Relaxed structures from a DFT study of these cases:
- the reaction Sr(acnac)* + F* + Hacnac(g) → Sr(acnac)2* + HF(g) (acnac = 4-iminopent-2-en-2-olate) at a top Sr atom (originally bonded to 7 F) on SrF2(111)
- the reaction Sr(acnac)2* → Sr vacancy + Sr(acnac)2(g) (acnac = 4-iminopent-2-en-2-olate) at a top Sr atom (originally bonded to 7 F) on SrF2(111)
- the reaction Sr* + 2 F* → Sr vacancy + SrF2(g) at a top Sr atom (originally bonded to 7 F) on SrF2(111)
- the reaction Sr* + 2 F* + 2 Hacnac(g) → Sr vacancy + Sr(acnac)2(g) + 2 HF(g) (acnac = 4-iminopent-2-en-2-olate) at a top Sr atom (originally bonded to 7 F) on SrF2(111)
- the etch reaction SrF2(s) + 2 Hacnac(g) → Sr(acnac)2(g) + 2 HF(g) (acnac = 4-iminopent-2-en-2-olate) of bulk SrF2 (Fm-3m)
- a top Sr atom (originally bonded to 7 F) carrying 1 acnac (the surface has 1 F fewer; acnac = 4-iminopent-2-en-2-olate) on SrF2(111)
- a top Sr atom (originally bonded to 7 F) carrying 2 acnac (the surface has 2 F fewer; acnac = 4-iminopent-2-en-2-olate) on SrF2(111)

They can include metastable forms and reference structures, such as a clean host or a free molecule. Learned potentials proposed many of the starting structures, and made any amorphous part.

A slab (C10F52H16N2O2Sr27), relaxed in r2SCAN+rVV10 with the first 18 atoms held:
109
Lattice="12.2258 0 0 6.1129 10.5879 0 0 0 27.5" pbc="T T F"
F 2.039 3.528 6.001
F 6.114 3.528 6.001
F 10.19 3.528 6
F 4.077 7.057 6.001
F 8.152 7.057 6.001
F 12.227 7.057 6.001
F 6.114 10.587 6.001
F 10.19 10.587 6
F 14.265 10.586 6.001
Sr 4.076 2.352 6.808
Sr 8.152 2.352 6.808
Sr 12.227 2.352 6.808
Sr 6.114 5.881 6.809
Sr 10.189 5.881 6.808
Sr 14.265 5.881 6.808
Sr 8.152 9.41 6.808
Sr 12.227 9.41 6.808
Sr 16.302 9.41 6.809
F 4.074 4.701 7.649
F 6.119 8.233 7.631
F 10.187 8.233 7.646
F 14.263 8.238 7.642
F 2.038 1.179 7.664
F 6.116 1.176 7.662
F 10.187 1.179 7.666
F 8.154 4.703 7.654
F 12.228 4.7 7.654
F 4.078 2.347 9.289
F 8.153 2.356 9.287
F 12.22 2.35 9.293
F 6.119 5.865 9.277
F 10.192 5.87 9.282
F 14.258 5.881 9.279
F 8.159 9.421 9.288
F 12.217 9.417 9.286
F 16.309 9.419 9.277
Sr 6.123 1.175 10.146
Sr 4.058 4.689 10.125
Sr 8.159 4.688 10.133
Sr 12.233 4.688 10.136
Sr 6.128 8.227 10.08
Sr 10.188 8.234 10.116
Sr 14.261 8.253 10.114
Sr 2.036 1.201 10.153
Sr 10.178 1.185 10.158
F 8.16 7.021 10.948
F 12.22 7.037 10.949
F 4.087 7.057 10.899
F 4.073 0.021 11
F 8.159 0.024 10.968
F 6.113 3.531 10.981
F 10.189 3.533 11.019
F 14.258 3.536 11.006
F 18.328 10.585 10.957
F 6.181 8.202 12.528
F 14.25 8.28 12.547
F 12.216 4.63 12.634
F 4.078 4.677 12.604
F 10.156 8.225 12.563
F 1.978 1.22 12.656
F 6.161 1.215 12.655
F 10.183 1.247 12.701
F 8.164 4.629 12.658
Sr 4.119 7.072 13.326
Sr 6.057 3.537 13.443
Sr 8.169 7.042 13.416
Sr 12.23 7.047 13.392
Sr 6.132 10.498 13.4
Sr 4.061 0.006 13.458
Sr 10.22 3.568 13.534
Sr 14.248 10.55 13.55
Sr 14.245 3.579 13.618
F 14.366 6.048 14.068
F 16.35 9.334 14.117
F 6.106 5.9 14.221
F 12.13 9.334 14.172
F 4.08 2.349 14.288
F 10.187 5.92 14.259
F 8.155 9.374 14.259
O 12.231 2.091 14.736
O 8.146 2.407 14.771
H 10.514 0.197 15.706
N 12.99 4.634 15.747
H 7.242 4.785 15.771
C 11.643 2.045 15.894
H 8.989 4.681 15.902
H 13.388 5.561 15.871
C 8.002 2.768 16.017
N 14.047 10.335 16.121
C 8.054 4.256 16.281
C 11.217 0.688 16.383
H 13.924 9.358 16.382
H 12.108 0.052 16.459
C 12.039 4.411 16.6
C 11.39 3.14 16.695
C 7.718 0.511 17.143
C 7.793 1.941 17.098
H 7.987 4.484 17.344
H 10.751 0.736 17.366
H 10.553 5.726 17.408
H 12.206 6.353 17.527
H 10.761 2.976 17.561
C 11.594 5.453 17.594
H 7.66 2.441 18.049
H 13.462 9.438 18.476
C 13.493 10.527 18.5
H 11.646 5.064 18.613
H 6.412 0.313 18.84
H 8.119 0.253 19.241

A slab (C10F52H16N2O2Sr27), relaxed in r2SCAN+rVV10 with the first 18 atoms held:
109
Lattice="12.2258 0 0 6.1129 10.5879 0 0 0 27.5" pbc="T T F"
F 2.039 3.528 6.001
F 6.114 3.528 6.001
F 10.19 3.528 6
F 4.077 7.057 6.001
F 8.152 7.057 6.001
F 12.227 7.057 6.001
F 6.114 10.587 6.001
F 10.19 10.587 6
F 14.265 10.586 6.001
Sr 4.076 2.352 6.808
Sr 8.152 2.352 6.808
Sr 12.227 2.352 6.808
Sr 6.114 5.881 6.809
Sr 10.189 5.881 6.808
Sr 14.265 5.881 6.808
Sr 8.152 9.41 6.808
Sr 12.227 9.41 6.808
Sr 16.302 9.41 6.809
F 4.073 4.702 7.645
F 6.114 8.232 7.626
F 10.19 8.236 7.64
F 2.038 1.177 7.655
F 6.118 1.176 7.664
F 10.188 1.179 7.67
F 8.154 4.702 7.657
F 12.227 4.7 7.653
F 14.263 8.236 7.653
F 4.08 2.348 9.283
F 8.155 2.355 9.291
F 12.225 2.353 9.29
F 6.112 5.863 9.275
F 10.196 5.877 9.281
F 14.257 5.878 9.282
F 8.154 9.418 9.282
F 12.227 9.419 9.289
F 16.297 9.419 9.28
Sr 2.038 1.19 10.133
Sr 4.062 4.69 10.115
Sr 8.169 4.685 10.142
Sr 12.226 4.692 10.137
Sr 6.104 8.223 10.071
Sr 10.195 8.239 10.108
Sr 14.261 8.254 10.135
Sr 6.137 1.176 10.153
Sr 10.175 1.195 10.17
F 8.15 7.039 10.913
F 16.288 7.042 10.927
F 18.324 10.583 10.936
F 4.085 0.038 10.978
F 8.17 0.012 11.008
F 2.037 3.525 11.003
F 6.105 3.532 10.978
F 10.203 3.539 11.021
F 12.231 7.04 10.965
F 6.106 8.19 12.506
F 10.184 8.279 12.534
F 1.984 1.206 12.629
F 8.152 4.632 12.643
F 12.25 4.634 12.632
F 4.042 4.667 12.602
F 14.252 8.247 12.608
F 6.183 1.215 12.668
F 10.193 1.255 12.716
Sr 8.112 7.065 13.348
Sr 4.091 0.003 13.433
Sr 6.072 3.547 13.444
Sr 16.279 7.028 13.379
Sr 12.231 7.06 13.419
Sr 6.098 10.488 13.368
Sr 14.261 3.54 13.531
Sr 10.265 3.598 13.612
Sr 14.28 10.573 13.622
F 10.111 6.043 14.088
F 6.072 5.905 14.204
F 14.283 5.899 14.245
F 16.388 9.29 14.169
F 8.169 9.372 14.176
F 12.172 9.37 14.242
F 4.06 2.349 14.276
O 12.257 2.039 14.759
O 8.074 2.479 14.785
H 8.646 4.986 15.597
N 11.557 4.594 15.761
H 11.242 5.554 15.887
H 7.442 10.527 15.868
C 12.505 1.833 16.019
C 8.266 2.901 16.007
H 6.977 4.642 16.016
C 8.012 4.372 16.247
H 17.939 10.411 16.236
N 14.853 10.523 16.151
C 0.513 0.401 16.432
H 15.173 9.586 16.389
C 12.117 4.156 16.848
C 12.551 2.805 16.993
C 8.992 0.752 17.123
C 8.703 2.154 17.074
H 8.215 4.657 17.278
H 0.735 0.312 17.494
H 11.967 6.055 17.867
H 12.86 2.496 17.984
H 8.873 2.698 17.994
C 12.284 5.031 18.065
C 9.616 0.283 18.415
H 13.325 5.039 18.392
H 15.971 9.808 18.38
H 10.527 0.85 18.621
H 11.693 4.635 18.894
H 8.934 0.459 19.25

A slab (C10F52H16N2O2Sr27), relaxed in r2SCAN+rVV10 with the first 18 atoms held:
109
Lattice="12.2258 0 0 6.1129 10.5879 0 0 0 27.5" pbc="T T F"
F 2.039 3.528 6.001
F 6.114 3.528 6.001
F 10.19 3.528 6
F 4.077 7.057 6.001
F 8.152 7.057 6.001
F 12.227 7.057 6.001
F 6.114 10.587 6.001
F 10.19 10.587 6
F 14.265 10.586 6.001
Sr 4.076 2.352 6.808
Sr 8.152 2.352 6.808
Sr 12.227 2.352 6.808
Sr 6.114 5.881 6.809
Sr 10.189 5.881 6.808
Sr 14.265 5.881 6.808
Sr 8.152 9.41 6.808
Sr 12.227 9.41 6.808
Sr 16.302 9.41 6.809
F 6.112 1.177 7.645
F 10.192 1.177 7.643
F 6.118 8.233 7.633
F 14.261 8.235 7.644
F 2.037 1.178 7.665
F 4.076 4.701 7.655
F 8.155 4.705 7.653
F 12.225 4.703 7.669
F 10.191 8.23 7.661
F 4.068 2.35 9.291
F 8.155 2.359 9.276
F 12.228 2.36 9.291
F 6.121 5.872 9.278
F 10.192 5.876 9.292
F 14.258 5.873 9.284
F 8.164 9.413 9.287
F 12.215 9.415 9.287
F 16.304 9.408 9.274
Sr 6.105 1.183 10.112
Sr 10.198 1.183 10.104
Sr 4.06 4.692 10.139
Sr 8.164 4.702 10.132
Sr 6.128 8.224 10.083
Sr 10.2 8.223 10.15
Sr 14.247 8.224 10.116
Sr 2.033 1.199 10.153
Sr 12.229 4.707 10.173
F 8.161 0.023 10.918
F 4.087 7.055 10.916
F 6.12 10.57 10.935
F 6.132 3.545 10.965
F 10.186 3.519 11.004
F 14.245 3.544 11.025
F 8.159 7.047 10.976
F 12.22 7.041 10.993
F 10.164 10.581 11
F 6.099 1.218 12.553
F 10.252 1.193 12.59
F 4.098 4.673 12.608
F 8.209 4.711 12.649
F 6.154 8.205 12.554
F 14.258 8.27 12.551
F 1.965 1.228 12.663
F 12.154 4.657 12.709
F 10.184 8.169 12.66
Sr 8.153 0.007 13.356
Sr 6.109 3.518 13.433
Sr 4.107 7.062 13.353
Sr 8.137 7.069 13.449
Sr 6.118 10.505 13.387
Sr 4.064 0.019 13.455
Sr 10.182 3.473 13.503
Sr 14.25 3.58 13.627
Sr 12.253 7.075 13.57
F 14.376 6.003 14.077
F 16.277 9.374 14.147
F 12.252 9.551 14.139
F 8.15 2.302 14.237
F 6.118 5.888 14.242
F 4.104 2.342 14.288
F 8.143 9.397 14.255
O 10.113 5.796 14.745
O 12.115 2.047 14.796
H 7.724 4.942 15.617
H 10.636 0.092 15.848
N 13.224 4.463 15.906
H 13.563 5.414 16.032
C 9.684 5.763 15.977
C 11.943 1.809 16.071
H 8.927 3.742 16.084
N 12.054 7.627 16.105
H 6.199 10.291 16.232
C 8.586 4.766 16.269
H 12.686 8.398 16.311
C 11.498 0.414 16.436
C 12.727 4.001 17.008
C 10.101 6.564 17.015
C 11.167 7.52 17.041
C 12.153 2.694 17.101
H 8.248 4.818 17.302
H 11.259 0.324 17.493
H 9.554 6.453 17.943
H 11.899 2.348 18.095
H 13.121 5.8 18.129
C 12.783 4.779 18.3
C 11.204 8.396 18.27
H 10.314 9.028 18.311
H 12.088 9.034 18.278
H 11.805 4.801 18.785
H 13.477 4.289 18.989
H 11.202 7.786 19.176

A slab (C10F52H16N2O2Sr27), relaxed in r2SCAN+rVV10 with the first 18 atoms held:
109
Lattice="12.2258 0 0 6.1129 10.5879 0 0 0 27.5" pbc="T T F"
F 2.039 3.528 6.001
F 6.114 3.528 6.001
F 10.19 3.528 6
F 4.077 7.057 6.001
F 8.152 7.057 6.001
F 12.227 7.057 6.001
F 6.114 10.587 6.001
F 10.19 10.587 6
F 14.265 10.586 6.001
Sr 4.076 2.352 6.808
Sr 8.152 2.352 6.808
Sr 12.227 2.352 6.808
Sr 6.114 5.881 6.809
Sr 10.189 5.881 6.808
Sr 14.265 5.881 6.808
Sr 8.152 9.41 6.808
Sr 12.227 9.41 6.808
Sr 16.302 9.41 6.809
F 6.112 1.175 7.646
F 4.077 4.703 7.643
F 6.114 8.235 7.649
F 14.262 8.233 7.636
F 2.038 1.176 7.659
F 10.193 1.179 7.665
F 8.155 4.704 7.658
F 12.223 4.704 7.663
F 10.192 8.233 7.651
F 4.072 2.35 9.292
F 8.155 2.353 9.286
F 12.23 2.358 9.288
F 6.123 5.88 9.282
F 10.188 5.882 9.285
F 14.259 5.873 9.28
F 8.155 9.408 9.28
F 12.223 9.41 9.286
F 16.301 9.416 9.278
Sr 2.018 1.169 10.144
Sr 6.114 1.179 10.115
Sr 4.083 4.703 10.106
Sr 8.169 4.7 10.141
Sr 12.207 4.693 10.146
Sr 10.185 8.228 10.124
Sr 14.266 8.232 10.095
Sr 6.116 8.25 10.125
Sr 10.21 1.189 10.162
F 8.17 0.01 10.949
F 4.08 7.053 10.931
F 6.137 3.541 10.973
F 10.186 3.532 10.998
F 14.251 3.546 10.976
F 12.224 7.034 10.961
F 8.148 7.056 10.974
F 6.112 10.582 10.976
F 10.167 10.575 10.972
F 14.237 8.216 12.535
F 1.995 1.219 12.632
F 6.076 1.166 12.558
F 4.093 4.691 12.572
F 6.121 8.225 12.605
F 10.207 8.172 12.608
F 10.274 1.232 12.687
F 8.222 4.747 12.665
F 12.164 4.684 12.703
Sr 4.073 0.011 13.427
Sr 2.084 3.55 13.428
Sr 6.121 3.526 13.437
Sr 4.082 7.048 13.384
Sr 8.113 7.077 13.437
Sr 12.269 7.08 13.418
Sr 14.269 10.574 13.391
Sr 10.143 3.521 13.616
Sr 6.107 10.555 13.591
F 8.061 2.271 14.143
F 16.202 9.324 14.141
F 4.09 2.364 14.247
F 6.1 5.881 14.244
F 14.301 5.915 14.186
F 8.209 9.387 14.182
F 12.252 9.426 14.213
O 12.442 2.321 14.816
O 10.216 6.014 14.779
H 12.335 4.731 15.749
H 9.494 8.464 15.707
H 11.225 8.257 15.896
C 10.092 6.415 16.019
C 12.612 2.63 16.07
N 9.719 3.435 16.144
H 14.008 4.294 16.097
N 18 10.299 16.136
C 12.965 4.072 16.35
C 10.256 7.899 16.256
H 9.56 2.466 16.415
H 5.442 9.371 16.391
C 9.822 5.628 17.114
C 12.113 0.419 17.198
C 12.509 1.791 17.159
C 9.638 4.208 17.176
H 10.168 8.154 17.31
H 12.832 4.333 17.398
H 12.679 2.255 18.123
H 9.751 6.148 18.061
H 9.206 2.58 18.525
H 5.53 9.385 18.547
C 9.361 3.659 18.553
C 18.06 10.431 18.585
H 8.48 4.135 18.99
H 11.202 0.408 19.15
H 6.772 10.503 19.14
H 10.201 3.873 19.219

A molecule (C10H16N2O2Sr), relaxed in r2SCAN+rVV10:
31
C10H16N2O2Sr
Sr -0.267 0.022 -0.278
O -2.267 -1.03 0.357
C -3.03 -1.035 1.377
C -4.259 -1.903 1.275
C -2.814 -0.315 2.55
C -1.737 0.553 2.86
C -1.808 1.184 4.231
N -0.727 0.836 2.063
H -3.954 -2.932 1.078
H -4.877 -1.875 2.171
H -4.853 -1.58 0.417
H -3.559 -0.429 3.328
H -1.882 0.415 5.003
H -0.935 1.803 4.436
H -2.703 1.805 4.315
H -0.104 1.483 2.541
O 0.585 1.249 -2.088
C 1.633 1.231 -2.812
C 1.7 2.273 -3.9
C 2.694 0.337 -2.673
C 2.837 -0.712 -1.731
C 4.116 -1.507 -1.862
N 1.965 -1.03 -0.797
H 1.611 3.264 -3.45
H 2.617 2.223 -4.484
H 0.842 2.151 -4.564
H 3.514 0.454 -3.37
H 4.984 -0.849 -1.81
H 4.202 -2.263 -1.081
H 4.152 -2.005 -2.833
H 2.325 -1.819 -0.268
